The (101) surface of HfGeO4 [I41/a] (ending in HfO over O, from the bulk band edges) was studied in DFT-HSE06, where its valence band maximum below the vacuum level equals 7.7 eV.
Within r2SCAN+rVV10 with HSE06 band edges, an aluminum monovacancy (V_Al) in Al4SbAs3 [P-43m] (at the allowed chemical potentials that minimize its formation energy) (remark: further charges may be stable) is found to have a formation energy at the VBM for charge state -3 of 6.37 eV.